Calculated properties

Compound & Symmetry & System & Functional & Result \\
\hline
AuSn$_{2}$ & Pnnm & biaxially strained by +3% in the (010) plane & LDA (VWN) & N(E) within ~0.2 eV of E$_{F}$ 0.475 states/eV per atom \\
Ta$_{3}$Tl & P4/mmm & under 4.5 GPa pressure & vdW-DF3-opt1 & N(E) within ~0.2 eV of E$_{F}$ 0.522 states/eV per atom; Fermi-surface average of v$_{F}$ 3.658 10⁵ m/s \\
VNi$_{2}$Zn & P4/mmm & - & SCAN & N(E) within ~0.2 eV of E$_{F}$ 0.602 states/eV per atom; Fermi-surface average of v$_{F}$ 3.926 10⁵ m/s \\
RuRhP & F-43m & - & optB88-vdW & N(E) within ~0.2 eV of E$_{F}$ 1.007 states/eV per atom; Fermi-surface average of v$_{F}$ 4.609 10⁵ m/s \\
La$_{2}$Rh & R-3m & - & LDA (VWN) & N(E) within ~0.2 eV of E$_{F}$ 1.119 states/eV per atom; Fermi-surface average of v$_{F}$ 3.242 10⁵ m/s \\
Pd5Sn & C2 & - & hybrid DFT (HSE06) & N(E) within ~0.2 eV of E$_{F}$ 0.390 states/eV per atom; isotropic shear modulus μ (Hill approximation) 43.71 GPa; polycrystalline Young's modulus (Hill) 120.6 GPa; polycrystalline Poisson's ratio ν (Hill average) 0.380; polycrystalline longitudinal sound velocity 4.418 km s⁻¹; aggregate shear-wave velocity V$_{S}$ 1.947 km s⁻¹ \\
Ta$_{5}$Ge & Cmmm & - & DFT (LDA) & N(E) within ~0.2 eV of E$_{F}$ 0.760 states/eV per atom \\
IrPdCuGa & F-43m & biaxially strained by +2% in the (001) plane & SOGGA & N(E) within ~0.2 eV of E$_{F}$ 0.347 states/eV per atom; Fermi-surface average of v$_{F}$ 5.771 10⁵ m/s; energy relative to the unstrained structure 6.264 meV per atom; avg. in-plane stress (+ = tension) 4.120 GPa \\
SrCaPt$_{2}$Al & Imm2 & - & DFT-PBEsol & N(E) within ~0.2 eV of E$_{F}$ 0.401 states/eV per atom; isotropic shear modulus μ (Hill approximation) 36.70 GPa; polycrystalline Young's modulus (Hill) 95.31 GPa; polycrystalline Poisson's ratio ν (Hill average) 0.298; polycrystalline longitudinal sound velocity 3.942 km s⁻¹; aggregate shear-wave velocity V$_{S}$ 2.112 km s⁻¹ \\
TiMoSi$_{4}$ & F222 & - & BEEF-vdW & N(E) within ~0.2 eV of E$_{F}$ 0.359 states/eV per atom \\
beta1-Cu3Al & Fm-3m & +2% biaxial strain in the (111) plane, other dimensions held & hybrid DFT (HSE06) & N(E) within ~0.2 eV of E$_{F}$ 0.225 states/eV per atom; Fermi-surface average of v$_{F}$ 14.27 10⁵ m/s; energy relative to the unstrained structure 8.496 meV per atom; avg. in-plane stress (+ = tension) 5.440 GPa \\
ReMoB$_{2}$ & Amm2 & - & DFT-PBEsol & N(E) within ~0.2 eV of E$_{F}$ 0.444 states/eV per atom; Fermi-surface average of v$_{F}$ 6.135 10⁵ m/s; isotropic shear modulus μ (Hill approximation) 168.1 GPa; polycrystalline Young's modulus (Hill) 434.4 GPa; polycrystalline Poisson's ratio ν (Hill average) 0.292; polycrystalline longitudinal sound velocity 6.747 km s⁻¹ \\